crystal  space group  system  theory  density of states within about 0.2 eV of the Fermi level [states/eV per atom]  energy relative to the unstrained cell [meV/atom]  mean in-plane stress, positive in tension [GPa]
ZrSnSSe3  Cm  -0.8% biaxial strain in the (100) plane  r2SCAN+D3(BJ)-ATM  0.134  1.287  -0.985